Calculated properties

1. Mg<sub>3</sub>MnTe<sub>4</sub> (space group I-42m), (1 0 2) surface: r2SCAN+rVV10 E<sub>vac</sub> − E<sub>VBM</sub> 5.8 eV
2. HfS<sub>3</sub> (space group P2<sub>1</sub>/m), (0 0 1) surface: r2SCAN+rVV10 E<sub>vac</sub> − E<sub>VBM</sub> 6.2 eV
3. Th<sub>2</sub>(CN<sub>2</sub>)N<sub>2</sub> (space group P-3m1), (01-11) surface: DFT-r2SCAN E<sub>vac</sub> − E<sub>VBM</sub> 4.3 eV
4. Ba<sub>3</sub>Ga<sub>2</sub>O<sub>6</sub> (space group I4/mmm), (0 0 1) surface: DFT-r2SCAN E<sub>vac</sub> − E<sub>VBM</sub> 3.7 eV